First-principles data

rVV10 gives ZnSnP2 in P-4m2 (+0.8% biaxial strain in the (001) plane) a computed smallest direct gap of 0.483 eV. In experiments on ZnSnP2 (chalcopyrite, I-42d), the band gap is 1.45 eV (300 K, direct, undoped).
HSEsol predicts that In₂Al₄P₃As₃ in P3m1, #156 has a computed smallest direct gap of 2.273 eV.
evGW0@r2SCAN predicts that TiSi2C3 in P3m1 has a computed smallest direct gap of 2.056 eV.
HSE06 predicts that Ba₂SrAs₂ in P3̄m1, #164 (+1.5% biaxial strain parallel to (0001)) has a computed smallest direct gap of 1.022 eV, an energy relative to the unstrained cell of 2.952 meV/atom and a mean in-plane stress, positive in tension of 0.874 GPa.
PBEsol predicts that NaAuC₂ in P4/mmm, #123 has a computed smallest direct gap of 1.057 eV.
LDA+U gives Rb₃CuI₂ in Immm, #71 (+1.5% biaxial strain parallel to (001)) a computed smallest direct gap of 2.393 eV.
DD-r2SCANH predicts that MgAs₂O₆ in P3̄1m, #162 (-0.8% [112̄0] uniaxial strain) has a computed smallest direct gap of 7.335 eV.
LDA gives SrCaHf2N4 in P4mm a computed smallest direct gap of 1.556 eV.